Computed values

(001)-oriented anatase TiO2 after surface hydroxylation (4.7 × 10¹⁴ terminal OH groups/cm²), C atom (in C7H20NSi, which has no bond to the surface; bonded to 3 H and Si; C-Si 1.87 Å) of reacted SiMe3(NEt2) (turned into C7H20NSi (with H from the slab, with no bond to the surface)), areal coverage of 0.78 per square nanometer
functional: r2SCAN ΔSCF on r2SCAN+rVV10 geometries
remark: its lab check passed, but had no case like this; the real surface's full reconstruction is left out; other products may be lower
BE(C 1s) relative to E_vac of the surface prior to adsorption (single-line experimental calibration): 290.96 eV

BBr2/W(110)
functional: rev-vdW-DF2
remark: some starts fell apart, so it may be short-lived
adsorption-induced work function change at a coverage of one adsorbate per 1.14 nm²: -0.24 eV

vacancy-compensated La-doped Pca2₁ HfO2, La on 6.25% of cation sites and vacancies on 1.56% of O sites, (001) epitaxial film, biaxial strain of 0%, alloy modelled by one Hf30La2O63 SQS, spatially uniform switching by oxygen transit through the metal planes, via Pbcm
functional: DFT-LDA
remark: not checked against measurements
polarization switching barrier: 152.9 meV per formula unit
ΔE between final and initial polarization states, E_final − E_initial, with dopants kept on their original sites: 4.8 meV per formula unit
Ps = ΔP/2 along the c axis: 66.3 μC cm⁻²

clean CoSi2(111) surface with Si–Co–Si trilayer termination, C atom (in C8H21N2Si; bonded to 3 C and N; C-C 1.52 to 1.53 Å, C-N 1.52 Å) of reacted SiH2(NHtBu)2 (split into C8H21N2Si (on Co and Si) and H (on Co and Si)), areal coverage of 0.91 per square nanometer
functional: PBEsol ΔSCF on r2SCAN+rVV10 geometries
remark: not checked against measurements; other products may be lower
core-level C 1s binding-energy shift (relative to C bonded to N and 3 C in gaseous SiH2(NHtBu)2, after adding the adsorbate-free surface's work function): -0.08 eV

α-quartz SiO2, C–Hf defect pair (C_O–Hf_Si), most stable geometry for each charge state
functional: HSE06 hybrid DFT
remark: depends on the cell's size; the supercell may bias an open shell's anisotropy; not checked against measurements
dΔE_f/dε for (001) in-plane biaxial strain (positive in tension), q = +1, εF = 0 at the VBM: -87 meV/%
strain derivative of the defect formation energy for uniaxial stress along [100] (tensile strain positive), charge state +1, EF at the VBM, minimum over defect orientations: -128 meV/%
max. dE_f/dε over orientations (uniaxial stress ∥ [100], tensile ε > 0, q = +1, EF = E_VBM): 55 meV/%

gas-phase reaction LaCp2(NHMe) → LaCp2 + NHMe
functional: a collision-limit estimate on r2SCAN-D4//PBE0-D3(BJ)
remark: not checked against measurements
log10 of an upper bound on the high-pressure rate constant in s⁻¹ at 200 °C: -18.1
log10 of an upper bound on the high-pressure rate constant in s⁻¹ at 300 °C: -11.5
log10 of an upper bound on the high-pressure rate constant in s⁻¹ at 400 °C: -6.9

added Zr atom in a-Pd80Si20, seeded in the largest open-volume sites and relaxed, site-averaged
functional: PBEsol on r2SCAN geometries
remark: not checked against measurements; a learned potential made the glass
E_sol (ref. bulk Zr): -1.51 eV

elementary step Si3H8* → SiH3SiH2SiH2* + H* on Mo3Si(110) (Si termination) with N(CH3)2 pre-adsorbed at 3.7 per nm², surface cell area 1.35 nm²
functional: harmonic transition-state theory on r2SCAN+rVV10//rev-vdW-DF2
remark: the same calculation in rev-vdW-DF2 missed its lab check on clean surfaces' barriers; the layer rearranges into a higher form than its reference, and a lower one may exist; the search may have missed a lower arrangement of the layer
log10 kb (s⁻¹ per site, unit coverages) at 300 °C: 7.6
base-10 logarithm of the reaction probability per incident gas molecule at 300 °C, if not blocked by the layer: 0.0